Simulation summary

Compound; Symmetry; System; Theory; Remark; Result
ZrHfO₄; No. 7; complex formed by C at the O position and Y at the Zr position (CO–YZr), polar orthorhombic phase, Hf and Zr in alternate (001) planes, charge 0, spin 1/2, on the O site with 2 Hf and 1 Zr at a mean 2.11 Å, about C1 symmetry, nucleus: Y with 7 O at 2.16 to 2.99 Å and 1 C at 2.52 Å, part of the defect, 2.52 Å from the atom with the most spin; PBEsol on HSE06 geometries; "this charge is never the stable one; the isotropic part lacks core polarization"; "isotropic ⁸⁹Y hyperfine coupling a -35.6 MHz; axial ⁸⁹Y hyperfine coupling b (A∥ = a + 2b) -4.28 MHz"
fluorinated anatase TiO₂(001) slab with 4.7 terminal F nm⁻², in which 2.3 O nm⁻² have been exchanged, each for 2 F; -; reaction O(surface) + F2(g) → 2 F(surface) + 1/2 O2(g), lateral cell area of 1.28 nm²; rev-vdW-DF2//r2SCAN+rVV10; "not checked against measurements; a rebuilt layer, which a real surface needn't reach"; mean reaction energy (from zero up to this coverage) -4.24 eV
Si(100)-(2×1) with one NH₂ and one H coadsorbed on each dimer in a non-alternating arrangement along the row; -; "C atom (in C5H8O2; bonded to 3 H and C; one of 2 alike) of reacted acetylacetone (enol) (inserted into a surface Si-Si bond), at a coverage of 0.85/nm²"; HSE06 ΔSCF on r2SCAN+rVV10 geometries; "not checked against measurements; other products may be lower"; core-level C 1s binding-energy shift (relative to C bonded to 3 H and C in gaseous Hacac, a mean over 2 such atoms) -1.66 eV
SiC; No. 186; Si on C's site at the C core of the basal 30° Shockley partial, 4H polytype, Burgers vector 1/3⟨1-100⟩, line along ⟨11-20⟩, glide plane (0001), core structure: glide set, with its core atoms paired along the line, one defect per 12.3 Å of line; DFT-r2SCAN; this method missed its lab check in Si; "binding energy to the dislocation (positive if they attract, charge 0) 2.28 eV; binding energy to the dislocation (positive if they attract, charge +1) 2.77 eV"
bare (111)-oriented copper surface; -; C atom (bonded to O and Co) of intact adsorbed Co(CO)3(NO), at a coverage of 1.14/nm²; PBEsol ΔSCF on r2SCAN+rVV10 geometries; its lab check passed, but had no case like this; core-level C 1s binding energy (from the Fermi level, calibrated to one measured line) 286.31 eV
bare C54-TiSi2(001); -; "surface Ti atom (bonded to 8 Si, and to S of the adsorbate; level with the adsorbate-free surface's top heavy atom) beside intact adsorbed COS, coverage 0.64 per nm²"; r2SCAN+rVV10; "the thin slab distorts; the surface is metastable, as it has a lower form; partly dissociated, with a bond stretched by over 18%"; "shortest bond length Ti-Si 2.55 Å; longest bond length Ti-Si 2.94 Å; bond length Ti-S (to the adsorbate) 2.53 Å"
monoclinic HfO2; P21/c; Sr on Hf's site next to W on Hf's site, charge -2, spin 1, about C1 symmetry, nucleus: Hf with 7 O at 2.04 to 2.24 Å, 3.39 Å from the atom with the most spin; PBEsol on HSE06 geometries; "hardly checked against measurements for such a metal; the isotropic part lacks core polarization"; "isotropic ¹⁷⁷Hf hyperfine coupling a 9.95 MHz; axial ¹⁷⁷Hf hyperfine coupling b (A∥ = a + 2b) 0.28 MHz"
polar orthorhombic (Pca21) Hf0.5Zr0.5O2; -; (011) film at +2% biaxial strain, one quasi-random Hf16Zr16O64 cell, uniform polarization reversal through the tetragonal structure; DFT (LDA); "the same calculation in r2SCAN+rVV10 missed its lab check; the tetragonal structure is distorted; real films switch at far lower fields"; "intrinsic coercive field from the path's steepest slope (forward) 14.7 MV/cm; intrinsic coercive field from the path's steepest slope (backward) 14.2 MV/cm"
the reaction chd* → cyclo[CH2CHCHCHCHCH]* + H* on Rh(111) precovered with 1.9 (Cp) per nm²; -; 1.57 nm² cell, chd: 1,3-cyclohexadiene; rev-vdW-DF2; "this method missed its lab check on clean surfaces' barriers; any barrier to entering the layer is left out"; energy of the transition state relative to the gas-phase reactant -1.81 eV
bare β-Ga2O3(010); -; ordered monolayer of the sulfonic acid C8H18O3S (R-SO3H → RSO3* + H*, R = octyl, H* on a surface anion), 2.91 molecules per nm², 2 per cell; rev-vdW-DF2; this kind of calculation missed its lab check; monolayer thickness (from the uncoated surface's top atom to the molecules', not counting H) 8.0 Å
4-layer GaSe slab in the AbbA/CaaC/AbbA/BaaB stacking order; -; sites labeled bottom to top, uppercase for anions and lowercase for cations; HSE06 on r2SCAN+rVV10 geometries; not checked against measurements; "valence band maximum relative to the vacuum above (at 0.08 of the way from Γ to M) -5.736 eV; share of the valence band maximum on layer 1 from the bottom 14 %; share of the valence band maximum on layer 2 from the bottom 36 %; share of the valence band maximum on layer 3 from the bottom 36 %; share of the valence band maximum on layer 4 from the bottom 13 %; conduction band minimum relative to the vacuum above (at Γ) -3.607 eV"
CdTe (space group F-43m) doped with 9.0×10²⁰ cm⁻³ As occupying 6.25% of the Te sublattice; -; periodic impurity array (q = 0), undoped r2SCAN+rVV10 latt. params., w/o SOC; HSE06 on r2SCAN geometries; not checked against measurements; Fermi level below the valence band edge (undoped host with as many holes in jellium) 0.209 eV
AlMo₃; No. 223; Ga diffusing by the vacancy mechanism, initial configuration Ga on Mo site plus V(Mo), ground-state pair has Ga shifted to the Al site; RPBE on r2SCAN geometries; "not checked against measurements; an upper bound; activation energies built on it missed their lab check"; "migration barrier (in all three dimensions) 3.12 eV; top of the highest hop in which the guest moves (above the lowest guest-vacancy pair) 1.87 eV"
O-substituted two-Si-backed N dangling bond in the interface region of Si₃N₄ on polar Al₀.₂₅Ga₀.₇₅N surfaces; -; Si₃N₄/Al₀.₂₅Ga₀.₇₅N interface #2 (N-polar, (0001̄)), 1.8 Å on the amorphous Si₃N₄ side; DFT-HSE06; "one site in one model; the defect moves or rebonds away from this site; this method missed its lab check"; transition level above valence band of Al0.25Ga0.75N (0/-2) 3.71 eV
gas-phase abstraction MoHCp(CO)3 + NH2 → MoCp(CO)3 + NH3; -; -; r2SCAN-D4//ωB97X-D3(BJ); the same calculation in ωB97M-V missed its lab check on transition metals' reaction enthalpies; reaction enthalpy at 298 K -149.1 kJ/mol
amorphous Ga-Zn oxide (Ga:Zn = 1:1); -; "O atom (bonded to 2 Ga and 1 Zn; 3.81 Å from the defect) at interstitial H (charge -1; as a hydroxyl; nearest metals Ga at 2.5 Å, Zn at 2.6 Å, Zn at 2.7 Å, Ga at 2.7 Å and Ga at 3.6 Å)"; DFT-r2SCAN; "such values missed their lab check; a learned potential made the glass; metals trap two of the electrons; includes a lasting rearrangement of the glass"; "quadrupole coupling C_Q of ¹⁷O -3.39 MHz; field-gradient asymmetry η 0.82"
short-circuited Pt(111)/wurtzite AlN(0001)/Pt(111) capacitor; -; 8 cation planes thick, fcc Pt strained to fit the film, abrupt single-domain model, with 2/3 N added for each outermost cation at its top interface, polarized away from the top interface; r2SCAN+rVV10; "the same calculation in HSE06 missed its lab check; an electrode reconstructed"; "electron barrier (interface that the polarization points away from) 3.75 eV; electron barrier (interface that the polarization points toward) 3.50 eV; hole barrier (interface that the polarization points away from) 1.17 eV; hole barrier (interface that the polarization points toward) 1.42 eV"
aluminum ad-atom on a free-standing SnO sheet one layer thick; -; -; rev-vdW-DF2; "the same atoms are lower as another defect; depends on the cell's size; not checked against measurements"; binding energy of the free neutral atom to the sheet (positive if bound) 2.31 eV
polar orthorhombic (Pca21) HfO2 with Ba on 6.25% of the cation sites and compensating vacancies on 3.12% of the O sites; -; (111) film at +2% biaxial strain, one quasi-random Hf30Ba2O62 cell, uniform polarization reversal with oxygen crossing the cation planes, through Pbcm; r2SCAN+rVV10; -; "mean travel of the anions relative to the cations 0.763 Å; effective charge of an anion over its travel -2.04 e"
TiN(001)/a-Al₂O₃/TiN(001) (+5.2 O/nm²); -; "added N atom (bonded to 1 Ti at 1.77 Å and 2 Al at 1.83 to 1.92 Å; 1.9 Å into the amorphous Al2O3 from the electrode's outer plane) at N on O's site (1.9 Å into the amorphous Al2O3 from the electrode's outer plane) in a stack"; r2SCAN ΔSCF; "atoms' shifts narrowly missed their lab check; one small model of the interface; the stack has a lower, rebuilt form"; "core-level N 1s binding energy (from the Fermi level, calibrated to one measured line) 395.21 eV; core-level N 1s binding-energy shift (relative to the mean line inside the electrode without the defect) -2.08 eV"
Al₇InN₈; No. 8; Ir at the In position (IrIn), alloy with an ordered atomic arrangement; r2SCAN with HSE06 band edges; "spin-orbit coupling matters here, and is left out; less sure for a partly filled d or f shell; the host's gap may be too narrow"; "transition level above valence band (+2/+1) 1.72 eV; transition level below conduction band (+2/+1) 2.82 eV; transition level above valence band (+1/0) 2.44 eV; transition level below conduction band (+1/0) 2.09 eV; transition level above valence band (0/-1) 3.10 eV; transition level below conduction band (0/-1) 1.44 eV"
cristobalite-like GeSe₂; No. 122; Ca at the Ge position (CaGe), μi = μi(pure element) for every species; DFT-HSE06; not checked against measurements; "formation energy with Fermi level in mid gap -1.13 eV; most stable charge with Fermi level in mid gap 0.00 e; formation energy with Fermi level at valence band top (charge 0) -1.13 eV; formation energy with Fermi level at valence band top (charge -2) 1.40 eV"
gas-phase dissociation La(NMe2)2(OH) → La(NMe2)(OH) + NMe2; -; -; ωB97M-V//ωB97X-D3(BJ); not checked against measurements; bond dissociation energy at 0 K 3.41 eV
B4 ZnO; -; complex formed by Ga at the Zn position and an O monovacancy (GaZn–VO), spin magnetic moments of 0 and 1 μB in charge states +3 and +2, respectively, metastable in charge state +3; DFT-HSE06; "one charge is never the lowest (negative U); the pair isn't bound at some charges"; "transition level above valence band (+3/+2) 1.16 eV; transition level below conduction band (+3/+2) 1.38 eV"